{"compound": "Ca₃Ag₂Al₇", "space_group": "R-3m", "system": "structure optimized with r2SCAN", "method": "LAK + Boltzmann transport with a constant relaxation time", "remark": "the same calculation in r2SCAN missed its lab check on Hall coefficients for a constant mean free path; the mean Hall coefficient's sign depends on the scattering that is assumed", "ordinary Hall coefficient for B ∥ a and ω_cτ ≪ 1 at 295 K (R_H < 0 for electrons) [×10⁻¹⁰ m³/C]": -1.24, "normal Hall coefficient at 295 K in a weak magnetic field parallel to c (negative for n-type conduction) [×10⁻¹⁰ m³/C]": 2.23, "low-field ordinary Hall constant at 295 K, averaged over field directions (positive if hole-like) [×10⁻¹⁰ m³/C]": -0.085}
{"compound": "Cu3Au-type Zr₃In", "system": "structure optimized with r2SCAN", "method": "HSE06 + Boltzmann transport with a constant relaxation time", "remark": "the same calculation in r2SCAN missed its lab check on Hall coefficients for a constant mean free path", "low-field Hall coefficient R_0 at T = 295 K [×10⁻¹⁰ m³/C]": 3.73}
{"compound": "AlB2", "space_group": "P6/mmm", "system": "r2SCAN structure", "method": "r2SCAN + Boltzmann transport with a constant mean free path", "remark": "this method missed its lab check", "ordinary Hall coefficient for B ∥ a and ω_cτ ≪ 1 at 295 K (R_H < 0 for electrons) [×10⁻¹⁰ m³/C]": -1.92, "normal Hall coefficient at 295 K in a weak magnetic field parallel to c (negative for n-type conduction) [×10⁻¹⁰ m³/C]": -0.018, "low-field ordinary Hall constant at 295 K, averaged over field directions (positive if hole-like) [×10⁻¹⁰ m³/C]": -1.28}
{"compound": "Ti₃B₄", "space_group": "Immm", "system": "r2SCAN-optimized geometry with lattice parameters a < b < c", "method": "PBEsol + Boltzmann transport with a constant relaxation time", "remark": "the same calculation in r2SCAN missed its lab check on Hall coefficients for a constant mean free path; so anisotropic that a polycrystal's value can lie far from the mean", "ordinary Hall coefficient for B ∥ a and ω_cτ ≪ 1 at 295 K (R_H < 0 for electrons) [×10⁻¹⁰ m³/C]": 0.258, "ordinary Hall coefficient for B ∥ b and ω_cτ ≪ 1 at 295 K (R_H < 0 for electrons) [×10⁻¹⁰ m³/C]": 0.573, "normal Hall coefficient at 295 K in a weak magnetic field parallel to c (negative for n-type conduction) [×10⁻¹⁰ m³/C]": 0.198, "low-field ordinary Hall constant at 295 K, averaged over field directions (positive if hole-like) [×10⁻¹⁰ m³/C]": 0.343}
{"compound": "BaAlGe", "space_group": "P-6m2", "system": "structure optimized with r2SCAN", "method": "r2SCAN+SOC + Boltzmann transport with a constant mean free path", "remark": "the same calculation in r2SCAN missed its lab check; the lattice has imaginary phonons at 295 K in one or more functionals; so anisotropic that a polycrystal's value can lie far from the mean", "ordinary Hall coefficient for B ∥ a and ω_cτ ≪ 1 at 295 K (R_H < 0 for electrons) [×10⁻¹⁰ m³/C]": 3.17, "normal Hall coefficient at 295 K in a weak magnetic field parallel to c (negative for n-type conduction) [×10⁻¹⁰ m³/C]": -3.11, "low-field ordinary Hall constant at 295 K, averaged over field directions (positive if hole-like) [×10⁻¹⁰ m³/C]": 1.08}
{"compound": "YNiP", "space_group": "P6₃/mmc", "system": "structure optimized with r2SCAN", "method": "HSE06 + Boltzmann transport with a constant relaxation time", "remark": "the same calculation in r2SCAN missed its lab check on Hall coefficients for a constant mean free path", "ordinary Hall coefficient for B ∥ a and ω_cτ ≪ 1 at 295 K (R_H < 0 for electrons) [×10⁻¹⁰ m³/C]": -0.865, "normal Hall coefficient at 295 K in a weak magnetic field parallel to c (negative for n-type conduction) [×10⁻¹⁰ m³/C]": 10.3, "low-field ordinary Hall constant at 295 K, averaged over field directions (positive if hole-like) [×10⁻¹⁰ m³/C]": 2.87}
{"compound": "cubic Laves phase ScNi₂", "method": "r2SCAN + Boltzmann transport with electron-phonon scattering", "remark": "this method missed its lab check on Hall coefficients for a constant mean free path", "low-field Hall coefficient R_0 at T = 295 K [×10⁻¹⁰ m³/C]": 2.59, "phonon-limited μ_H(295 K) [cm² V⁻¹ s⁻¹]": 9.7}
{"compound": "sodium zinc antimonide", "space_group": "P4/nmm", "system": "structure optimized with r2SCAN", "method": "r2SCAN + Boltzmann transport with a constant relaxation time", "remark": "this method missed its lab check on Hall coefficients for a constant mean free path; it has a gap, or nearly one, in some functional, so may be no metal; so anisotropic that a polycrystal's value can lie far from the mean", "ordinary Hall coefficient for B ∥ a and ω_cτ ≪ 1 at 295 K (R_H < 0 for electrons) [×10⁻¹⁰ m³/C]": 154, "normal Hall coefficient at 295 K in a weak magnetic field parallel to c (negative for n-type conduction) [×10⁻¹⁰ m³/C]": -145, "low-field ordinary Hall constant at 295 K, averaged over field directions (positive if hole-like) [×10⁻¹⁰ m³/C]": 54.5}
{"compound": "Li₂Ca₂Ta₃O₁₀", "space_group": "I4/mmm", "system": "structure optimized with r2SCAN", "method": "r2SCAN + Boltzmann transport with a constant mean free path", "remark": "this method missed its lab check; so anisotropic that a polycrystal's value can lie far from the mean; numerically unsure, as it hardly conducts in one direction", "ordinary Hall coefficient for B ∥ a and ω_cτ ≪ 1 at 295 K (R_H < 0 for electrons) [×10⁻¹⁰ m³/C]": -34.8, "normal Hall coefficient at 295 K in a weak magnetic field parallel to c (negative for n-type conduction) [×10⁻¹⁰ m³/C]": -13.2, "low-field ordinary Hall constant at 295 K, averaged over field directions (positive if hole-like) [×10⁻¹⁰ m³/C]": -27.6}
{"compound": "Zr₅Pb₃", "space_group": "P6₃/mcm", "system": "structure optimized with r2SCAN", "method": "HSE06 + Boltzmann transport with a constant mean free path", "remark": "the same calculation in r2SCAN missed its lab check; a component's sign depends on the scattering that is assumed", "ordinary Hall coefficient for B ∥ a and ω_cτ ≪ 1 at 295 K (R_H < 0 for electrons) [×10⁻¹⁰ m³/C]": -1.31, "normal Hall coefficient at 295 K in a weak magnetic field parallel to c (negative for n-type conduction) [×10⁻¹⁰ m³/C]": 9.41, "low-field ordinary Hall constant at 295 K, averaged over field directions (positive if hole-like) [×10⁻¹⁰ m³/C]": 2.26}
{"compound": "A15 trimolybdenum silicide", "space_group": "Pm-3n", "system": "structure optimized with r2SCAN", "method": "LAK + Boltzmann transport with a constant relaxation time", "remark": "the same calculation in r2SCAN missed its lab check on Hall coefficients for a constant mean free path; the mean Hall coefficient's sign depends on the scattering that is assumed", "low-field Hall coefficient R_0 at T = 295 K [×10⁻¹⁰ m³/C]": 0.147}
{"compound": "cubic BaPtAs", "system": "structure optimized with r2SCAN", "method": "PBEsol + Boltzmann transport with a constant mean free path", "remark": "the same calculation in r2SCAN missed its lab check; without dispersion, so weakly bound layers or chains may lie too far apart; the mean Hall coefficient's sign depends on the scattering that is assumed", "low-field Hall coefficient R_0 at T = 295 K [×10⁻¹⁰ m³/C]": 28.9}